Computed values

bixbyite Y2O3, Cu substituting for Y (Cu_Y), charge -1, spin 1/2, on the Y site with 6 O at a mean 2.28 Å, about C1 symmetry, nucleus: O with 1 Cu at 2.13 Å and 3 Y at 2.24 to 2.34 Å, 2.13 Å from the atom with the most spin
functional: DD-PBE0 on HSE06 geometries
¹⁷O isotropic hyperfine coupling constant: -33.8 MHz
anisotropic ¹⁷O hyperfine coupling constant b (A∥ = a + 2b): -12.9 MHz
nuclear quadrupole coupling constant of ¹⁷O: -2.49 MHz
spin density integrated over the atom's Voronoi cell: 0.074 electrons

TiSi2 (titanium silicide) in Fddd, C54-type, b < a < c, compressive loading in the [100] direction, all other stress components zero
functional: r2SCAN
relative volume change at 0.8% compressive strain: -0.7 %
relative volume change at 2% compressive strain: -1.8 %
relative volume change at 4% compressive strain: -3.6 %
relative volume change at 6% compressive strain: -5.3 %
relative volume change at 8% compressive strain: -7.1 %
relative volume change at 10% compressive strain: -8.6 %

initially bare CoSi2(111), ending in a Si-Co-Si trilayer, after adsorbing 24.6 O per nm², 1.10 nm² cell
functional: r2SCAN+rVV10
remark: a rebuilt layer, which a real surface needn't reach; the slab may be too thin
mean QTAIM (Bader) atomic charge of added O bonded to 2 Si: -1.67 e
mean O-Si bond distance for added O coordinated to 2 Si: 1.614 angstrom

TiC (titanium carbide) in Fm-3m, Y diffusion via vacancies, substituting for Ti, as a complex with a vacant Ti site
functional: optB86b-vdW on r2SCAN geometries
remark: not checked against measurements; an upper bound; a lower path may be missing; activation energies built on it missed their lab check
activation energy for migration in three dimensions: 5.37 eV
highest transition-state energy among the impurity hops, referenced to the ground-state impurity–vacancy complex: 5.36 eV

non-crystalline SiOCN with 11 atom % H (represented by Si40O40N18C10H14), reaction Si-C + H2S → Si-SH + H-C of one molecule with one Si-C bond, bond length 2.03 Å, one bond selected for a low transition-state energy, attacked Si (CN: 1 O, 1 N, 2 C), leaving C (CN: 4 Si) at 99°, 115° and 116° to the Si–C bond
functional: r2SCAN on r2SCAN+rVV10 geometries
remark: not checked against measurements; the glass is a bond-switching model
energy of the unreacted molecule adjacent to the bond vs. the isolated molecule and guest-free glass: -0.25 eV

NbHCl4 + SiH4 → NbH2Cl3 + SiH3Cl (gas-phase ligand exchange)
functional: r2SCAN-D4//ωB97X-D3(BJ)
remark: not checked against measurements
H(products) − H(reactants) at 298 K: 57.0 kJ mol⁻¹

Hf in P63/mmc, vacancy-trapped chlorine, Cl coordination: 5 Hf, incl. E_f(vacancy), Cl source: Cl2 gas
functional: PBEsol on rescaled r2SCAN geometries
remark: not checked against measurements
solution energy without ZPE correction: 0.55 eV
solution energy E_sol with r²SCAN ZPE: 0.59 eV

zinc-blende GaSb, Ga vacancy (V_Ga), ground-state structure at each charge state q
functional: HSE06
remark: the spin is unsure; not checked against measurements
defect relaxation volume in charge state -1 at EF = E_VBM: -22.7 Å³
defect relaxation volume in charge state -1 at EF = E_CBM: -47.3 Å³
∂E^f/∂ε_biax, (001) plane, tensile ε > 0, q = -1, EF = VBM: 88 meV/%
strain derivative of the defect formation energy for uniaxial stress along [110] (tensile strain positive), charge state -1, EF at the VBM, minimum over defect orientations: 20 meV/%
formation energy change per unit tensile strain under [110] uniaxial stress, highest value over orientations, q = -1, EF at the valence band maximum: 66 meV/%

the gas-phase protolysis MoI4 + HCl → MoClI3 + HI
functional: PW6B95-D3(BJ)//ωB97X-D3(BJ)
remark: the same calculation in ωB97M-V missed its lab check on transition metals' reaction enthalpies
H(products) − H(reactants) at 298 K: 11.7 kJ mol⁻¹

amorphous In-Ga oxide (In:Ga = 3:1), O atom (bonded to 3 In and 1 Ga; 3.03 Å from the defect) at an O vacancy holding two H (charge 0; as two H on metals; the missing O was bonded to 2 In and 2 Ga; nearest metals Ga at 1.8 Å, In at 2.3 Å, Ga at 2.5 Å, In at 2.6 Å and Ga at 3.5 Å)
functional: r2SCAN
remark: not checked against measurements; a learned potential made the glass; with the core hole its sign may differ
O 1s binding energy shift in the initial-state approximation, relative to the O mean in the pristine film: 0.55 eV
change in the atom's initial-state O 1s binding energy on introducing the defect: 0.19 eV

α-Al2O3(0001) slab with a fluorinated surface holding 10.2 F per nm², ligand transfer F* + B(CH3)3 → CH3* + BF(CH3)2, which hands CH3 to a top Al atom (originally bonded to 2 O and 2 F), lateral cell area of 1.37 nm²
functional: r2SCAN+rVV10
remark: the starting site has a lower form
qTS(Al) of the reacting atom (Bader): 2.56 e
qTS(F) of the reacting atom (Bader): -0.90 e
qTS(B) of the reacting atom (Bader): 2.11 e
qTS(C) of the reacting atom (Bader): -0.78 e

the reaction 1/2 [NiCl2]2(g) + 5 SiH2Cl2(g) → NiSi(s) + 4 SiHCl3(g) + 3 H2(g)
functional: RPBE//rev-vdW-DF2
remark: this method missed its lab check, putting depositions too far uphill
electronic contribution to the reaction energy: -3.01 eV
Gibbs reaction energy at 200 °C, all gases at 1 bar each: -3.42 eV
Gibbs reaction energy at 300 °C, all gases at 1 bar each: -3.48 eV
Gibbs reaction energy at 400 °C, all gases at 1 bar each: -3.56 eV

Si vacancy decorated with 2 H atoms near the interface of SiO2 on Si-strained Si0.75Ge0.25(001), depth in Si0.75Ge0.25 = 3.5 Å, relative to interface 1
functional: r2SCAN
remark: one site in one model; one charge is only metastable; the same calculation in HSE06 missed its lab check
trap energy ET − EV for the -1/-2 transition, with respect to the Si0.75Ge0.25 valence band: 0.73 eV

CO2 adsorbate on a bare β-Si3N4(0001) slab, adsorbed without dissociation, 0.67/nm²
functional: rev-vdW-DF2//r2SCAN+rVV10
remark: not checked against measurements; the surface is metastable, as it has a lower form
adsorption energy, negative when adsorption is favourable: -3.32 eV

N2H4* → 2 NH2* on Rh(111) with 1.9 EtCp/nm² preadsorbed, simulation cell of 1.57 nm² in the surface plane
functional: rev-vdW-DF2
N–N distance at the transition state (breaking bond): 1.93 angstrom
magnitude of the TS imaginary frequency with the slab atoms held fixed: 303 1/cm
Bader charge on the adsorbate in the transition state (net): -0.08 e
zero-point vibrational energy correction to the forward reaction barrier: -0.09 eV

amorphous gallium zinc oxide with an atomic Ga:Zn ratio of 5:1, Ga atom (bonded to 4 O; 2.55 Å from the defect) at an O vacancy holding one H (charge +1; as H on metal; the missing O was bonded to 3 Ga; nearest metals Ga at 1.7 Å, Ga at 2.7 Å, Ga at 2.8 Å, Ga at 3.1 Å and Ga at 3.4 Å)
functional: LAK on r2SCAN geometries
remark: such values missed their lab check; a learned potential made the glass; the sign means little, as η is near 1
⁷¹Ga QCC (C_Q): -19.8 MHz